Computed values

Task: estimate the r2SCAN result for BaBi₂O₆ (space group P-31m).
Answer: ρ_calc 6.88 g/cm^3, formation energy with respect to competing phases -10 meV atom⁻¹ and atomisation energy per atom 4.12 eV atom⁻¹

Task: estimate the r2SCAN result for 3R-AgAlO₂.
Answer: ρ_calc 6.29 g/cm^3, formation energy with respect to competing phases -59 meV atom⁻¹ and atomisation energy per atom 5.22 eV atom⁻¹

Q: What does r2SCAN give for Bi₃FeO₇ (space group Imma)?
A: The ρ_calc is 8.72 g/cm^3, the atomisation energy per atom is 4.04 eV atom⁻¹ and the density of states at the Fermi energy is 0.012 per eV per atom.

Q: What does r2SCAN+rVV10 give for Sr₄SiP₄ (space group P-43n)?
A: The ρ_calc is 3.50 g/cm^3, the formation energy with respect to competing phases is -59 meV atom⁻¹ and the atomisation energy per atom is 4.21 eV atom⁻¹.

Task: estimate the r2SCAN result for EuGaSn (space group P63/mmc).
Answer: ρ_calc 7.04 g/cm^3, formation energy with respect to competing phases -37 meV atom⁻¹, atomisation energy per atom 3.43 eV atom⁻¹ and density of states at the Fermi energy 0.22 per eV per atom

Task: estimate the r2SCAN result for Zr2N2Se (space group P63/mmc).
Answer: ρ_calc 6.27 g/cm^3, formation energy with respect to competing phases -155 meV atom⁻¹ and atomisation energy per atom 6.59 eV atom⁻¹

Task: estimate the r2SCAN result for ilmenite NaBiO₃.
Answer: ρ_calc 6.49 g/cm^3, formation energy with respect to competing phases -20 meV atom⁻¹ and atomisation energy per atom 3.65 eV atom⁻¹
Experiment gives it a density of 6.5 g/cm³ (given as relative density).

Task: estimate the r2SCAN result for A15 Nb₃Si.
Answer: ρ_calc 7.69 g/cm^3, formation energy with respect to competing phases 84 meV atom⁻¹, atomisation energy per atom 6.40 eV atom⁻¹ and density of states at the Fermi energy 1.30 per eV per atom
In experiments on Nb3Si (hexagonal), the density is 7.8 g/cm³.